First-principles data

At the DFT-HSE06 level, Pb4SnSe2Te3 (R3m) (at 4 gigapascals) shows a change in cell volume of -7.219 %.
At the DFT-r2SCAN level, TaMoRh2 (P4/mmm) (at 7.5 gigapascals) shows a change in cell volume of -2.571 %.